Cl2 adsorbed on bare amorphous InGaZnO4, coverage 0.86 per nm², intact | RPBE-D3//r2SCAN+rVV10 (remark: not checked against measurements; partly dissociated, with a bond stretched by over 18%; one small patch, and a learned potential made the glass; at best metastable, as a reacted form is lower in r2SCAN+rVV10) | E_ads (negative for stable adsorption): -0.69 eV